## single PtS2 sheet on a polar monolayer Ga2Te3 substrate of the α-In2Se3 structure type, 30°-twisted 2×2-on-√3×√3 heterostructure, misfit strain in the polar layer, its tetrahedral side in contact, its dipole directed toward PtS2
r2SCAN+rVV10 results
remark: not checked against measurements; rough, as the gap is nearly or fully closed
CB offset of PtS2 measured from the polar layer's CB edge: -0.352 eV
conduction-band minimum (CBM) energy of PtS2, with the vacuum level below the polar layer set to zero: -5.279 eV